| Compound | Symmetry | Case | Theory | Remark | Result |
|---|---|---|---|---|---|
| IrO2 | P42/mnm | brittle cleavage parallel to the (110) crystallographic plane, rutile structure, cleaved between atomic layers 0.74 Å apart, both surfaces O-terminated | r2SCAN | may be of another magnetic state | rigid separation energy (at a rigid opening of 0.15 Å) 0.223 J/m²; rigid separation energy (at a rigid opening of 0.3 Å) 0.684 J/m²; rigid separation energy (at a rigid opening of 0.37 Å) 0.924 J/m²; rigid separation energy (at a rigid opening of 0.45 Å) 1.198 J/m²; rigid separation energy (at a rigid opening of 0.6 Å) 1.679 J/m²; rigid separation energy (at a rigid opening of 0.8 Å) 2.217 J/m² |
| Ge | Fd-3m | brittle cleavage parallel to the (111) crystallographic plane, split where the atomic layer spacing is 2.46 Å | r2SCAN | - | rigid separation energy (at a rigid opening of 0.15 Å) 0.080 J/m²; rigid separation energy (at a rigid opening of 0.3 Å) 0.265 J/m²; rigid separation energy (at a rigid opening of 0.45 Å) 0.501 J/m²; rigid separation energy (at a rigid opening of 0.6 Å) 0.756 J/m²; rigid separation energy (at a rigid opening of 0.8 Å) 1.094 J/m²; rigid separation energy (at a rigid opening of 1.05 Å) 1.483 J/m² |
| Rh | Fm-3m | (111) cleavage through a layer of substitutional Os on Rh sites, Γ_Os = 4.0 nm⁻² (1 per 4 primitive 2D cells), cell charge q = 0, cleaved between atomic planes spaced by 2.19 Å | r2SCAN | r2SCAN probably overstates the clean faces' magnetism | rigid separation energy (rigidly separated, far apart) 4.904 J/m² |
| F2Sr | Fm-3m | brittle cleavage parallel to the (110) crystallographic plane, fluorite phase, cleavage across a 2.05 Å interlayer gap, exposing strontium and fluorine on each face | r2SCAN | - | rigid separation energy (at a rigid opening of 0.15 Å) 0.049 J/m²; rigid separation energy (at a rigid opening of 0.3 Å) 0.161 J/m²; rigid separation energy (at a rigid opening of 0.45 Å) 0.304 J/m²; rigid separation energy (at a rigid opening of 0.52 Å) 0.374 J/m²; rigid separation energy (at a rigid opening of 0.6 Å) 0.454 J/m²; rigid separation energy (at a rigid opening of 0.8 Å) 0.644 J/m² |
| Co | P63/mmc | (0001) cleavage through a layer of substitutional Cr on Co sites, Γ_Cr = 4.78 nm⁻² (1 per 4 primitive 2D cells), cell charge q = 0, cleaved between atomic planes spaced by 1.98 Å | PBEsol | - | rigid separation energy (at a rigid opening of 0.25 Å) 0.433 J/m²; rigid separation energy (at a rigid opening of 0.45 Å) 1.100 J/m²; rigid separation energy (at a rigid opening of 0.55 Å) 1.467 J/m²; rigid separation energy (at a rigid opening of 0.65 Å) 1.833 J/m²; rigid separation energy (at a rigid opening of 0.9 Å) 2.685 J/m²; rigid separation energy (at a rigid opening of 1.4 Å) 3.956 J/m² |
| CTi | Fm-3m | brittle cleavage parallel to the (211) crystallographic plane, C- and Ti-terminated fracture surfaces, with the atoms of one atomic plane partitioned between them | r2SCAN | r2SCAN probably overstates the clean faces' magnetism; this cut was chosen for its relaxed work, and a flat one may break fewer bonds | rigid separation energy (at a rigid opening of 0.15 Å) 0.247 J/m²; rigid separation energy (at a rigid opening of 0.3 Å) 0.861 J/m²; rigid separation energy (at a rigid opening of 0.45 Å) 1.690 J/m²; rigid separation energy (at a rigid opening of 0.6 Å) 2.622 J/m²; rigid separation energy (at a rigid opening of 0.67 Å) 3.070 J/m²; rigid separation energy (at a rigid opening of 0.8 Å) 3.898 J/m² |
| AlNi | Pm-3m | (110) cleavage through a layer of substitutional Al on Ni sites, 2.16 Al per nm² (1 per 4 primitive surface cells), neutral cell, cut between atomic planes 2.02 Å apart, Ni and Al outermost on both faces | r2SCAN | - | rigid separation energy (at a rigid opening of 0.25 Å) 0.306 J/m²; rigid separation energy (at a rigid opening of 0.45 Å) 0.787 J/m²; rigid separation energy (at a rigid opening of 0.52 Å) 0.973 J/m²; rigid separation energy (at a rigid opening of 0.65 Å) 1.316 J/m²; rigid separation energy (at a rigid opening of 0.9 Å) 1.921 J/m²; rigid separation energy (at a rigid opening of 1.4 Å) 2.751 J/m² |
| Mo | Im-3m | cleavage through a sheet of interstitial B in the (100) plane, 2.52 B per nm² or 1 per 4 primitive cells of the plane, neutral cell, cut between atomic planes 1.58 Å apart | r2SCAN | r2SCAN probably overstates the clean faces' magnetism | rigid separation energy (at a rigid opening of 0.25 Å) 0.445 J/m²; rigid separation energy (at a rigid opening of 0.45 Å) 1.157 J/m²; rigid separation energy (at a rigid opening of 0.59 Å) 1.714 J/m²; rigid separation energy (at a rigid opening of 0.65 Å) 1.956 J/m²; rigid separation energy (at a rigid opening of 0.9 Å) 2.921 J/m²; rigid separation energy (at a rigid opening of 1.4 Å) 4.481 J/m² |
| Cu | Fm-3m | (111) cleavage through a layer of substitutional Mn on Cu sites, Γ_Mn = 9.04 nm⁻² (1 per 2 primitive 2D cells), cell charge q = 0, cleaved between atomic planes spaced by 2.06 Å | r2SCAN | - | rigid separation energy (at a rigid opening of 0.25 Å) 0.276 J/m²; rigid separation energy (at a rigid opening of 0.45 Å) 0.691 J/m²; rigid separation energy (at a rigid opening of 0.49 Å) 0.780 J/m²; rigid separation energy (at a rigid opening of 0.65 Å) 1.130 J/m²; rigid separation energy (at a rigid opening of 0.9 Å) 1.622 J/m²; rigid separation energy (at a rigid opening of 1.4 Å) 2.327 J/m² |